Computed values

compound  case  theory  remark  DOS at the Fermi level in cation layer 5 [per eV per cation]  DOS at the Fermi level in cation layer 6 [per eV per cation]
zero-bias junction of FE Hf0.5Zr0.5O2(001) (Pca2_1) with O-terminated RuO2(100) on both sides  8 cation planes thick, ordered alloy, rutile RuO2 strained to fit the film, abrupt single-domain model, polarization counted from cubic fluorite, polarized from bottom to top, with one O moved from the film's outermost layer into the electrode at the top interface, one per 79 Å², neutral cell, planes counted from the interface that the polarization points away from  r2SCAN+rVV10  not checked against measurements; the film became distorted at an interface  1.2e-05  0.00013